DFT results

LiMg2F5 (P2_1/m) | r²SCAN | ρ_calc: 2.80 g/cm³ | E_hull (compound itself excluded from the hull): 39 meV per atom | cohesive energy of the solid: 4.80 eV atom⁻¹